DFT results

| formula | space group | system | functional | remark | result |
|---|---|---|---|---|---|
| (101)-oriented MoTi₄ surface | I4/m, tetragonal | 8.7 Å thin film | rVV10 | doubtful: it includes the strain energy of another functional's geometry | surface energy 2.31 J m-2 |
| TaNbGe | Pnma | - | PBEsol | without LO-TO splitting | top zone-centre optical mode 303 1/cm |